DFT results

According to r2SCAN+rVV10 with PBEsol's Born charges and ε∞, SrTiO3 with the perovskite structure ((111) epilayer, in-plane strain -1%, space group C2/c, pseudocubic a ≤ b ≤ c, monodomain, strain clamped, T = 0 K) (remark: this method missed its lab check; a very soft mode makes the permittivity uncertain normal to the film; functionals disagree over twofold along one direction; functionals disagree on whether it's polar; the soft mode is very sensitive to the pseudopotentials; its symmetry isn't settled; omits the quantum motion that keeps real SrTiO3 non-polar) has a mean static permittivity of 780, a static permittivity normal to the film of 1230, a static permittivity along a of 860, a static permittivity along b of 860 and a static permittivity along c of 610.